Compound & Symmetry & Theory & Result \\
\hline
lanthanum iridium phosphide LaIrP$_{2}$ & R$\bar{3}$m, #166 & r2SCAN meta-GGA & interband absorption onset energy 0.37 eV; opaque-surface solar absorptance α$_{sol}$ 51 %; fraction of daylight transmitted by a 10-nm-thick film 25 %; width of the hyperbolic frequency range 0.00 eV; mean imaginary part of the interband dielectric function from 800 to 2500 nm 19 \\
intermetallic LaPt$_{2}$Al & Pnma, #62 & r2SCAN meta-GGA & per-atom electron population of the occupied La(5d) states 2.0; E$_{F}$-referenced center of mass of the occupied La 5d partial DOS -3.15 eV; per-atom electron population of the occupied La(4f) states 0.2; E$_{F}$-referenced center of mass of the occupied La 4f partial DOS -2.46 eV; per-atom electron population of the occupied Pt(5d) states 9.0; E$_{F}$-referenced center of mass of the occupied Pt 5d partial DOS -3.54 eV \\